{"compound": "single-layer WSe2 covered by Si0.8Zn0.2O1.8", "method": "r2SCAN meta-GGA", "remark": "a learned potential made the glass; this method failed its lab check", "insulator density [g/cm³]": 2.580, "insulator's optical permittivity": 2.263}
{"compound": "cubic MgSe2 (100) deposited on tetragonal MgH2 (100)", "method": "r2SCAN+rVV10", "work of separation [J/m²]": 0.72, "shortest distance across [Å]": 1.98, "interface dipole [eV]": 0.60}